Calculated properties

| formula | space group | system | observed | theory | remark | result |
|---|---|---|---|---|---|---|
| Hf3Nb2Se9Te | P3m1 | on the lattice of Hf3V2Se9Te | - | r²SCAN | - | density of states within about 0.4 eV of the Fermi level 0.318 states/eV per atom |
| paratellurite (TeO₂) | - | - | refractive index = 2.26 (at 633 nm) | HSE12 | - | onset of strong absorption (10 per μm) 4.798 eV; reflectance at 589 nm 14.27 %; refractive index at 589 nm 2.214; extinction coefficient at 589 nm 0.000; refractive index at 193 nm 2.267; extinction coefficient at 193 nm 1.480 |
| CoNi2Zn | P4/mmm | - | - | DFT-LDA | - | calculated band gap 0.00 eV |
| BaW2O6 | P-31m | - | - | PET-OMAD-S (machine-learned potential) | - | volume 15.2 Å³/atom |
| tetragonal Ag₃CuTl₄Te₈ | P-4, tetragonal | - | - | PET-OMat-S+D3(BJ) (machine-learned potential) | - | shear modulus (Hill average) 11.05 GPa; Young's modulus (Hill average) 30.31 GPa; elastic constant C11 46.41 GPa; elastic constant C12 34.79 GPa; elastic constant C13 35.62 GPa; elastic constant C33 49.43 GPa |
| cubic TaCo₂Al | Fm-3m, cubic | under biaxial strain of -1% in the (110) plane | unstrained TaCo2Al (L2_1, Fm-3m): saturation moment per atom = 0.375 μB | GGA-PBEsol | - | net magnetic moment 0.48 μB/atom |
| RbNbI5Cl | P1 | - | - | GGA-PBEsol | doubtful | hole mass (harmonic mean over directions) 0.621 m_e |
| tetragonal Hf₂FeIn | P4/mmm, tetragonal | - | - | PBEsol+DMFT | - | largest lasting moment of a d shell in the paramagnet 0.355 μB; largest instantaneous moment of a d shell 1.713 μB; mass enhancement of the quasiparticles 1.185 |